[HSE06] ordered Mg₀.₂₅Cd₀.₇₅S₀.₅Se₀.₅ (R3m): computed band gap = 1.85 eV
[rVV10] C₁₃H₁₀N₄Te₅ (C2), biaxially strained by -1.5% in the (010) plane: computed band gap = 1.08 eV
[HSE06] ordered Cu₂Zn₀.₅Cd₀.₅O₄ (F4̄3m): largest spin moment on one atom = 0.994 μB
[AM05] CaCo₂Ge₂ (I4/mmm), in the unit cell of CaCo₂Sn₂: spin polarisation near the Fermi level = 15.58 %, largest spin moment on one atom = 0.376 μB